Calculated properties

Crystal & Symmetry & System & Method & Remark & Result \\
\hline
SrCa2WO6 & R3 & - & r2SCAN meta-GGA & signs depend on the cell's orientation & EO coefficient r33 -5.37 pm/V; EO coefficient r13 -2.25 pm/V; EO coefficient r51 -1.37 pm/V; EO coefficient r22 1.25 pm/V; EO coefficient r11 0.21 pm/V; EO coefficient r41 0.04 pm/V \\
Ba4 Sb4 Ti1 & P4_2/nmc, no. 137 & - & r2SCAN+rVV10 and r2SCAN & - & Fröhlich coupling constant α for electrons 1.15; electron-polaron binding energy Eb 19 meV; electron polaron effective mass 0.75 m₀; Fröhlich coupling constant α for holes 1.19; E_bind of the hole polaron 20 meV; polaron effective mass mp* (holes) 0.88 m₀ \\
Ca1 Se5 Sn4 & Immm, no. 71 & electrons in the conduction band & HSE06 with spin–orbit coupling & - & Seebeck coefficient S at T = 300 K and doping concentration 1e+18 cm⁻³ -374 μV/K; Seebeck coefficient S at T = 300 K and doping concentration 1e+19 cm⁻³ -203 μV/K; Seebeck coefficient S at T = 300 K and doping concentration 1e+20 cm⁻³ -86 μV/K; Seebeck coefficient S at T = 300 K and doping concentration 1e+21 cm⁻³ -32 μV/K \\
GaP & P42/mnm & - & r2SCAN meta-GGA & - & vibrational Helmholtz energy A_vib at 50 K 45 meV atom⁻¹; vibrational Helmholtz energy A_vib at 100 K 43 meV atom⁻¹; vibrational Helmholtz energy A_vib at 200 K 29 meV atom⁻¹; vibrational Helmholtz energy A_vib at 298 K 6 meV atom⁻¹; vibrational Helmholtz energy A_vib at 600 K -104 meV atom⁻¹; vibrational Helmholtz energy A_vib at 1000 K -309 meV atom⁻¹ \\